Simulation summary

Compound, Symmetry, Method, Result
intermetallic LaYMg₂, P4/mmm, r²SCAN, site-resolved magnetic moment (La) -0.12 Bohr magnetons; site-resolved magnetic moment (Y) 0.11 Bohr magnetons
MnCaSbO₆, P3̄1c, r2SCAN+U, site-resolved magnetic moment (Mn) 2.53 Bohr magnetons; site-resolved magnetic moment (O) -0.14 Bohr magnetons
Na₂BiPuSe₄ (sodium bismuth plutonium selenide), P2/m, r2SCAN+rVV10, site-resolved magnetic moment (Pu) 4.82 Bohr magnetons
EuRu₂Ge₂ (europium ruthenium germanide), I4/mmm, r²SCAN, site-resolved magnetic moment (Eu) 6.75 Bohr magnetons; site-resolved magnetic moment (Ru) -0.03 Bohr magnetons
intermetallic VFe₅Rh₆, P2/m, r²SCAN, site-resolved magnetic moment (V) -1.63 Bohr magnetons
Cs3AmF7, Cm, r²SCAN, site-resolved magnetic moment (Am) 4.50 Bohr magnetons
BaYBi, I4/mmm, r2SCAN+rVV10, site-resolved magnetic moment (Ba) 0.10 Bohr magnetons; site-resolved magnetic moment (Y) 0.42 Bohr magnetons; site-resolved magnetic moment (Bi) -0.03 Bohr magnetons
RbYVBr₆ (rubidium yttrium vanadium bromide), P3̄1c, r2SCAN+U+rVV10, site-resolved magnetic moment (V) 2.60 Bohr magnetons
CoPtGe (cobalt platinum germanide), P2₁/m, r²SCAN, site-resolved magnetic moment (Co) 1.54 Bohr magnetons; site-resolved magnetic moment (Pt) 0.05 Bohr magnetons; site-resolved magnetic moment (Ge) -0.05 Bohr magnetons
CuMg₂Nb₂O₈ (copper magnesium niobium oxide), C2/c, r2SCAN+U, site-resolved magnetic moment (Cu) 0.75 Bohr magnetons
CsLi₂CeCl₆ (cesium lithium cerium chloride), R3̄, r2SCAN+U, site-resolved magnetic moment (Ce) 0.99 Bohr magnetons
RbZn2F6, P-31m, r²SCAN, site-resolved magnetic moment (Zn) 0.17 Bohr magnetons; site-resolved magnetic moment (F) 0.12 Bohr magnetons
intermetallic Rh₂PdPt₉, P4/mmm, r²SCAN, site-resolved magnetic moment (Rh) 1.08 Bohr magnetons; site-resolved magnetic moment (Pd) 0.35 Bohr magnetons
Co₆NiAs₄ (cobalt nickel arsenide), P6̄m2, r²SCAN, site-resolved magnetic moment (Ni) -0.57 Bohr magnetons
RbLiCrCl6, C2, r2SCAN+U+rVV10, site-resolved magnetic moment (Cr) 2.21 Bohr magnetons
CrCoIr2, Amm2, r²SCAN, site-resolved magnetic moment (Co) 1.99 Bohr magnetons
Tl₂MnCr₃F₁₂ (thallium manganese chromium fluoride), R3̄m, r2SCAN+U, site-resolved magnetic moment (Mn) -4.25 Bohr magnetons; site-resolved magnetic moment (Cr) 2.67 Bohr magnetons
intermetallic Sc₂Fe₃Ga₄, Fmmm, r²SCAN, site-resolved magnetic moment (Sc) -0.44 Bohr magnetons; site-resolved magnetic moment (Ga) -0.05 Bohr magnetons
AlPaVO₆ (aluminum protactinium vanadium oxide), P312, r²SCAN, site-resolved magnetic moment (Pa) 0.03 Bohr magnetons; site-resolved magnetic moment (V) 0.76 Bohr magnetons; site-resolved magnetic moment (O) 0.01 Bohr magnetons
LaCoP (lanthanum cobalt phosphide), I4₁md, r²SCAN, site-resolved magnetic moment (La) -0.14 Bohr magnetons; site-resolved magnetic moment (Co) 1.39 Bohr magnetons
RbMgTiF₆ (rubidium magnesium titanium fluoride), Imma, r2SCAN+U, site-resolved magnetic moment (Ti) 0.72 Bohr magnetons
intermetallic YNb₂Ni₉, R3̄m, r²SCAN, site-resolved magnetic moment (Y) -0.04 Bohr magnetons; site-resolved magnetic moment (Nb) 0.29 Bohr magnetons
Cs₂Ba₂PuO₆ (cesium barium plutonium oxide), C2/m, r²SCAN, site-resolved magnetic moment (Pu) 2.10 Bohr magnetons
Cs4N2Br3, C2/c, r2SCAN+rVV10, site-resolved magnetic moment (N) 0.14 Bohr magnetons